Computed values

Task: estimate the DFT-PBE result for B2 TiCo (-2.25% strain along [111], no Poisson relaxation) (remark: doubtful).
Answer: strain energy E_s -7.987 meV atom⁻¹ and uniaxial normal stress (compression negative) -8.315 GPa

Task: estimate the PET-OMat-S+D3(BJ) (machine-learned potential) result for 3R-CuInO2 (+1% isotropic strain within the (0001) plane).
Answer: strain energy E_s 1.595 meV atom⁻¹ and mean biaxial stress (tension positive) 1.782 GPa

Q: What does PET-OMAD-S (machine-learned potential) give for BaSrTi2O6 (R3m) (-0.75% biaxial strain in the (0001) plane)?
A: The strain energy E_s is 1.522 meV atom⁻¹ and the mean biaxial stress (tension positive) is -2.644 GPa.

Q: What does PET-MAD-S 1.6 (machine-learned potential) give for Ti2NbTa2C5 (R3m) (-0.5% biaxial strain in the (0001) plane)?
A: The strain energy E_s is 0.776 meV atom⁻¹ and the mean biaxial stress (tension positive) is -2.266 GPa.

Q: What does PET-OMat-S (machine-learned potential) give for CdGeP2 (R3m) (+3% isotropic strain within the (0001) plane)?
A: The strain energy E_s is 15.02 meV atom⁻¹ and the mean biaxial stress (tension positive) is 3.197 GPa.

Task: estimate the PET-OMat-S (machine-learned potential) result for NaNCO (R3m) (+2.4% strain along [0001], no Poisson relaxation).
Answer: strain energy E_s 2.338 meV atom⁻¹ and uniaxial normal stress (compression negative) 2.033 GPa

Task: estimate the DFT-PBEsol result for chalcopyrite MgSiN2 (uniaxially strained by +1.6% along [001]).
Answer: strain energy E_s 0.673 meV atom⁻¹ and uniaxial normal stress (compression negative) 1.298 GPa

Task: estimate the DFT-PBE result for CdO (F-43m) (+1% biaxial strain in the (110) plane).
Answer: strain energy E_s 1.104 meV atom⁻¹ and mean biaxial stress (tension positive) 1.103 GPa

Task: estimate the DFT (LDA) result for GeSiCSn (Pmn21) (+2% strain along [001], no Poisson relaxation).
Answer: strain energy E_s 3.860 meV atom⁻¹ and uniaxial normal stress (compression negative) 3.502 GPa

Q: What does PET-MAD-S 1.6+D3(BJ) (machine-learned potential) give for wurtzite GaSb (P63mc) (+1.2% biaxial strain in the (0001) plane)?
A: The strain energy E_s is 3.095 meV atom⁻¹ and the mean biaxial stress (tension positive) is 1.424 GPa.

Task: estimate the CHGNet 0.3.0 (machine-learned potential) result for WTi3O8 (C2/m) (+1.5% isotropic strain within the (010) plane).
Answer: strain energy E_s 2.463 meV atom⁻¹ and mean biaxial stress (tension positive) 2.421 GPa

Task: estimate the CHGNet 0.3.0 (machine-learned potential) result for HfWCo (Fmmm) (-0.75% isotropic strain within the (100) plane).
Answer: strain energy E_s 1.296 meV atom⁻¹ and mean biaxial stress (tension positive) -1.675 GPa

Task: estimate the MACE-MPA-0 (machine-learned potential) result for BaNaP6 (Cm) ([001], [010] shear strain component = +1.12%).
Answer: strain energy E_s -0.005 meV atom⁻¹ and shear stress τ -0.003 GPa

Q: What does SevenNet-0 (machine-learned potential) give for WN2 (P-6m2) (+2% uniaxial strain along [1-100])?
A: The strain energy E_s is 2.361 meV atom⁻¹ and the uniaxial normal stress (compression negative) is 3.954 GPa.

Task: estimate the DFT-PBE result for Li6PBi (P-6m2) (+1.5% isotropic strain within the (0001) plane).
Answer: strain energy E_s 2.229 meV atom⁻¹ and mean biaxial stress (tension positive) 1.316 GPa

Q: What does PET-OMat-S (machine-learned potential) give for Co2Ge (Pnma) (-2% isotropic strain within the (010) plane)?
A: The strain energy E_s is 8.567 meV atom⁻¹ and the mean biaxial stress (tension positive) is -6.215 GPa.

Q: What does PET-MAD-S 1.6 (machine-learned potential) give for a 2D sheet of PtSe2 (strained -1.5% along both in-plane axes)?
A: The strain energy E_s is 4.369 meV atom⁻¹ and the mean in-plane 2D stress (positive = tensile) is -1.129 N/m.

Q: What does PET-OMat-S (machine-learned potential) give for Ti2AgIn (P4mm) (uniaxially strained by +1% along [100])?
A: The strain energy E_s is 0.053 meV atom⁻¹ and the uniaxial normal stress (compression negative) is 0.124 GPa.

Q: What does DFT-PBEsol give for TaNbVN3 (P-6) (+3% biaxial (11-20) strain at constant perpendicular cell length)?
A: The strain energy E_s is 38.72 meV atom⁻¹ and the mean biaxial stress (tension positive) is 18.60 GPa.

Q: What does PET-MAD-S 1.6 (machine-learned potential) give for In2BAlN4 (I-4) (+1% isotropic strain within the (001) plane)?
A: The strain energy E_s is 1.694 meV atom⁻¹ and the mean biaxial stress (tension positive) is 2.409 GPa.

Task: estimate the PET-MAD-S 1.6 (machine-learned potential) result for ordered Sn1.5Ge0.5C (P3m1) (-1.2% isotropic strain within the (0001) plane).
Answer: strain energy E_s 3.162 meV atom⁻¹ and mean biaxial stress (tension positive) -2.178 GPa

Q: What does PET-OMAD-S (machine-learned potential) give for ordered AlP0.5As0.5 (R3m) (uniaxially strained by -3% along [0001])?
A: The strain energy E_s is 7.451 meV atom⁻¹ and the uniaxial normal stress (compression negative) is -3.667 GPa.

Q: What does WC give for ordered Hf0.5Zr0.5O2 (P-4m2) (+0.5% isotropic strain within the (001) plane)?
A: The strain energy E_s is 0.883 meV atom⁻¹ and the mean biaxial stress (tension positive) is 2.880 GPa.

Task: estimate the PW91 result for alpha-CsSnI3 (Pm-3m) (-0.8% uniaxial strain along [001]).
Answer: strain energy E_s 0.380 meV atom⁻¹ and uniaxial normal stress (compression negative) -0.299 GPa